{"compound": "Cr3Si-type HgZr₃", "system": "r2SCAN lattice parameters and atomic positions", "method": "LAK + Boltzmann transport with a constant mean free path", "remark": "not checked against measurements", "Δρ_⊥/ρ_0 (orbital, averaged over three axes, Bλ = 100 T·nm) [%]": 2.0, "Δρ_⊥/ρ_0 (orbital, averaged over three axes, Bλ = 1000 T·nm) [%]": 44, "longitudinal orbital MR ratio [ρ(B) − ρ(0)]/ρ(0) at Bℓ = 100 T nm, three-axis mean [%]": 1.2, "longitudinal orbital MR ratio [ρ(B) − ρ(0)]/ρ(0) at Bℓ = 1000 T nm, three-axis mean [%]": 23}
{"compound": "Ni₂SbTe₂", "space_group": "P6₃/mmc", "system": "r2SCAN lattice parameters and atomic positions", "method": "r2SCAN + Boltzmann transport with a constant mean free path", "remark": "not checked against measurements; without dispersion, so weakly bound layers or chains may lie too far apart", "Δρ_⊥/ρ_0 (orbital, averaged over three axes, Bλ = 100 T·nm) [%]": 1.6, "Δρ_⊥/ρ_0 (orbital, averaged over three axes, Bλ = 1000 T·nm) [%]": 49, "longitudinal orbital MR ratio [ρ(B) − ρ(0)]/ρ(0) at Bℓ = 100 T nm, three-axis mean [%]": 0.42, "longitudinal orbital MR ratio [ρ(B) − ρ(0)]/ρ(0) at Bℓ = 1000 T nm, three-axis mean [%]": 5.6}
{"compound": "Bi2Te3-type In₂Te₃", "system": "r2SCAN lattice parameters and atomic positions", "method": "r2SCAN + Boltzmann transport with a constant mean free path", "remark": "not checked against measurements; without dispersion, so weakly bound layers or chains may lie too far apart", "Δρ_⊥/ρ_0 (orbital, averaged over three axes, Bλ = 100 T·nm) [%]": 1.3, "Δρ_⊥/ρ_0 (orbital, averaged over three axes, Bλ = 1000 T·nm) [%]": 73, "longitudinal orbital MR ratio [ρ(B) − ρ(0)]/ρ(0) at Bℓ = 100 T nm, three-axis mean [%]": 0.41, "longitudinal orbital MR ratio [ρ(B) − ρ(0)]/ρ(0) at Bℓ = 1000 T nm, three-axis mean [%]": 13}
{"compound": "GaPtSc", "space_group": "Pnma", "system": "at the r2SCAN equilibrium geometry, lattice constants ordered b < a < c", "method": "LAK + Boltzmann transport with a constant mean free path", "remark": "not checked against measurements", "Δρ_⊥/ρ_0 (orbital, averaged over three axes, Bλ = 100 T·nm) [%]": 2.3, "Δρ_⊥/ρ_0 (orbital, averaged over three axes, Bλ = 1000 T·nm) [%]": 50, "longitudinal orbital MR ratio [ρ(B) − ρ(0)]/ρ(0) at Bℓ = 100 T nm, three-axis mean [%]": 0.95, "longitudinal orbital MR ratio [ρ(B) − ρ(0)]/ρ(0) at Bℓ = 1000 T nm, three-axis mean [%]": 16}
{"compound": "IrLa₄Mg", "space_group": "F4̄3m", "system": "r2SCAN lattice parameters and atomic positions", "method": "PBEsol + Boltzmann transport with a constant mean free path", "remark": "not checked against measurements", "Δρ_⊥/ρ_0 (orbital, averaged over three axes, Bλ = 100 T·nm) [%]": 3.2, "Δρ_⊥/ρ_0 (orbital, averaged over three axes, Bλ = 1000 T·nm) [%]": 92, "longitudinal orbital MR ratio [ρ(B) − ρ(0)]/ρ(0) at Bℓ = 100 T nm, three-axis mean [%]": 1.3, "longitudinal orbital MR ratio [ρ(B) − ρ(0)]/ρ(0) at Bℓ = 1000 T nm, three-axis mean [%]": 14}
{"compound": "Ir5Sn7", "space_group": "I4mm", "system": "r2SCAN structure", "method": "HSE06 + Boltzmann transport with a constant mean free path", "remark": "not checked against measurements", "Δρ_⊥/ρ_0 (orbital, averaged over three axes, Bλ = 100 T·nm) [%]": 0.73, "Δρ_⊥/ρ_0 (orbital, averaged over three axes, Bλ = 1000 T·nm) [%]": 15, "longitudinal orbital MR ratio [ρ(B) − ρ(0)]/ρ(0) at Bℓ = 100 T nm, three-axis mean [%]": 0.35, "longitudinal orbital MR ratio [ρ(B) − ρ(0)]/ρ(0) at Bℓ = 1000 T nm, three-axis mean [%]": 8.5}
{"compound": "HgMg₂", "space_group": "Pnma", "system": "at the r2SCAN equilibrium geometry, lattice constants ordered b < a < c", "method": "LAK + Boltzmann transport with a constant mean free path", "remark": "not checked against measurements", "Δρ_⊥/ρ_0 (orbital, averaged over three axes, Bλ = 100 T·nm) [%]": 4.8, "Δρ_⊥/ρ_0 (orbital, averaged over three axes, Bλ = 1000 T·nm) [%]": 86, "longitudinal orbital MR ratio [ρ(B) − ρ(0)]/ρ(0) at Bℓ = 100 T nm, three-axis mean [%]": 2.7, "longitudinal orbital MR ratio [ρ(B) − ρ(0)]/ρ(0) at Bℓ = 1000 T nm, three-axis mean [%]": 38}
{"compound": "HgIn", "space_group": "R3̄m", "system": "r2SCAN lattice parameters and atomic positions", "method": "LAK + Boltzmann transport with a constant mean free path", "remark": "not checked against measurements", "Δρ_⊥/ρ_0 (orbital, averaged over three axes, Bλ = 100 T·nm) [%]": 1.1, "Δρ_⊥/ρ_0 (orbital, averaged over three axes, Bλ = 1000 T·nm) [%]": 28, "longitudinal orbital MR ratio [ρ(B) − ρ(0)]/ρ(0) at Bℓ = 100 T nm, three-axis mean [%]": 0.63, "longitudinal orbital MR ratio [ρ(B) − ρ(0)]/ρ(0) at Bℓ = 1000 T nm, three-axis mean [%]": 20}